Simulation summary

When a (11-20)-oriented surface of rhombohedral TaCu (R-3m) (slab thickness = 9.8 Å) is calculated with MACE-MPA-0 (machine-learned potential), the γ_surf is 1.83 J/m2.